According to HSE06, La on Hf's site next to Sc on Hf's site in HfO2 (Pca21) (remark: shallow levels aren't counted) has a minimum stable defect charge q of -2 e.